Ga2CaAs2O7 (R32, #155); PBEsol; mean electronic relative permittivity 3.424; long-wavelength refractive index (mean over directions) 1.850
magnesium orthogermanate (Mg2GeO4) (R-3, #148); PBEsol; mean electronic relative permittivity 2.840; long-wavelength refractive index (mean over directions) 1.685; birefringence (extraordinary less ordinary index) 0.020; vs experimental value: Mg2GeO4 (spinel, Fd-3m): refractive index = 1.768 (at 589 nm)
ZnGaAlO4 (Imma); AK13; mean electronic relative permittivity 3.325; long-wavelength refractive index (mean over directions) 1.823
ordered RhAsTe0.75Se0.25 (R3, #146); PBEsol (remark: doubtful); mean electronic relative permittivity 24.43; long-wavelength refractive index (mean over directions) 4.942
AlScYLaO6 (R3, #146); PBEsol; mean electronic relative permittivity 4.560; long-wavelength refractive index (mean over directions) 2.135; birefringence (extraordinary less ordinary index) -0.155
scandium niobate (ScNbO4) (I41/a, #88); AK13; mean electronic relative permittivity 5.284; long-wavelength refractive index (mean over directions) 2.299; birefringence (extraordinary less ordinary index) -0.134
K2MgZrSe2S2 (P2/m); PBEsol (remark: doubtful); mean electronic relative permittivity 6.371; long-wavelength refractive index (mean over directions) 2.524
lithium arsenide (Li3As) (Immm, #71); r2SCAN; mean electronic relative permittivity 7.458; long-wavelength refractive index (mean over directions) 2.731; vs experimental value: Li3As (P63/mmc): refractive index = 2.28 (at 589 nm, only one index listed)
silver metaborate (AgBO2) (I-42d, #122); LDA; mean electronic relative permittivity 4.884; long-wavelength refractive index (mean over directions) 2.210
La2Hf2O5Se2 (I4/mmm); N12; mean electronic relative permittivity 5.731; long-wavelength refractive index (mean over directions) 2.394
CdNaCsO2 (C2/c, #15); PBEsol; mean electronic relative permittivity 4.072; long-wavelength refractive index (mean over directions) 2.018
Sc2ZnO4 (Fd-3m); r²SCAN+D3(BJ); mean electronic relative permittivity 4.149; long-wavelength refractive index (mean over directions) 2.037; birefringence (extraordinary less ordinary index) 0.000
HgZn3Se4 (Pmn21); PBEsol (remark: doubtful); mean electronic relative permittivity 8.592; long-wavelength refractive index (mean over directions) 2.931
Rb3K2CuAsP (R3m); PBEsol (remark: doubtful); mean electronic relative permittivity 6.348; long-wavelength refractive index (mean over directions) 2.519
AlGaSiO5 (Cmc21); r²SCAN+D4; mean electronic relative permittivity 3.206; long-wavelength refractive index (mean over directions) 1.790
AgScKFrCl6 (F-43m, #216); PBEsol; mean electronic relative permittivity 3.583; long-wavelength refractive index (mean over directions) 1.893; birefringence (extraordinary less ordinary index) 0.000